DFT-HSE06 predicts that Sr2La2Mg2TaSbO12 (P21) (remark: with a line 88% as strong at 279 cm⁻¹) has a strongest infrared line in HSE06 of 330 cm⁻¹. DFT-HSE06 predicts that Co2O3 (R-3c) has a strongest infrared line in HSE06 of 616 cm⁻¹, a strength of the strongest infrared line in HSE06 of 1037 km/mol per formula unit, a strength per volume of all the infrared lines in HSE06 of 59.59 km/mol per Å³, a share of the strongest infrared line in the strength of all, in HSE06 of 42 % and a highest vibration at Γ, without the longitudinal shift, in HSE06 of 738 cm⁻¹.